DFT results

At the HSE06 level, LaNdAcMnPO3Te in P4/nmm shows a formation energy per atom of -2.67 eV per atom.
According to r2SCAN, RbKBa3Fe4WO13 in P6_3mc has a maximum local magnetic moment of 3.75 Bohr magnetons, a magnetisation μ0M of 0.00 T and a magnetic energy difference ΔE = E_other − EFM (lowest-energy other order) of -441 meV per magnetic atom.
According to r²SCAN+rVV10, Zn4PF5 in P2 has a mass per unit volume of 4.83 g/cm³, a signed distance to the hull of all other phases (positive above) of 40 meV atom⁻¹, a cohesive energy of 3.46 eV per atom and an electronic density of states at the Fermi level N(EF) of 0.03 per eV per atom.
According to r2SCAN, CaMg15Si8 in R3m has a mass per unit volume of 1.99 g/cm³, a signed distance to the hull of all other phases (positive above) of 89 meV atom⁻¹ and a cohesive energy of 2.86 eV per atom.
When ZnO (P63mc) is measured, the density is 5.66 g/cm³ (300 K) and the cohesive energy is 728.18 kJ/mol (enthalpy of atomisation at 298.15 K). At the r2SCAN level, ZnO in P6_222 shows a mass per unit volume of 6.37 g/cm³, a signed distance to the hull of all other phases (positive above) of 138 meV atom⁻¹ and a cohesive energy of 3.63 eV per atom.
According to r2SCAN, the (01-12) MgTi4Mn2 surface in R-3m has an E_surf of 1.86 J m-2.
According to r2SCAN, Sr3PbS in Cmcm has an atomic volume of 35.6 Å³ per atom.
According to r2SCAN, zinc-blende CoN has a shear modulus μ of 56 GPa and an E of 152 GPa.
Experimentally, NiO (Fm-3m) has a formation enthalpy of -239.7 kJ/mol, or -1.242 eV/atom (298.15 K). According to r²SCAN+rVV10, NiO in Fm-3m has a formation energy per atom of -1.23 eV per atom.
At the r²SCAN+rVV10 level, the (001) LiSrCuSnSe4 surface in I-4 (remark: perhaps lowered by a distortion) shows an E_surf of 0.67 J m-2.
At the r²SCANh level, fergusonite LaNbO4 in C2/c shows a driving force (−ΔE) for reaction with solid Si of 1.35 eV per Si atom.
According to r²SCAN+U, Sr2ZnCoO4 in P6_3/mmc has a maximum local magnetic moment of 2.39 Bohr magnetons, a magnetisation μ0M of 0.00 T and a magnetic energy difference ΔE = E_other − EFM (lowest-energy other order) of -6 meV per magnetic atom.
At the r2SCAN level, TiNi5Ge in I4/mmm shows an atomic volume of 11.4 Å³ per atom.
According to PBEsol, the (0001) Co3Ni3C surface in P31m has an E_surf of 2.34 J m-2.
According to r²SCAN+rVV10, Ag2S2O5 in P1 has a calculated energy gap of 0.89 eV.
According to vdW-DF3-opt2, AgCuSb2Te2S2 in Cmc2_1 has an atomic volume of 24.6 Å³ per atom.